DFT results

[SevenNet-0 (machine-learned potential)] Sc3GaN4 (Pmm2, no. 25), Cd atom occupying a Ga lattice site (Cd_Ga), on 1 of 4 sublattice sites: ΔE_sub = 1.62 eV
[DFT (PBEsol)] Co2PtPdO4 (P2/m, no. 10): calculated band gap = 0.00 eV
[MACE-MPA-0+D3(BJ) (machine-learned potential)] SnGeS2Se2 (Pm): softest optical mode frequency at q = 0 (negative if unstable) = 69.06 cm-1
[DFT (PBEsol)] B2PN, free-standing 2D crystal: ionization energy = 4.85 eV
[PBE+D3(BJ)] Be2Cd3S4Te (I-4m2), (100) surface, 5.8 Å film (remark: doubtful: it includes the strain energy of another functional's geometry): surface formation energy = 0.54 J/m²
[EAM (force field)] Al2NiTa (I-4m2, no. 119), (100) surface, film 3.7 angstroms in thickness: surface formation energy = 1.28 J/m²
[DFT (LDA)] BiSbTe3, neutral Sb-site vacancy (V_Sb) in a sheet, 20-site supercell, all Δμ = 0 relative to the elemental phases: E_form = 1.56 eV
[DFT (PBEsol)] Mg2Y4Ni2CuAg (Amm2): cell volume per atom = 20.8 Å³/atom